[r²SCAN+rVV10] Br1 N3 Rb2 (P4/mbm): volume per atom = 23.2 Å³ per atom
[DFT (r2SCAN)] pyrite-type silicon diphosphide (Pa3̄), spin-paired calculation: ΔE_f = -0.14 eV atom⁻¹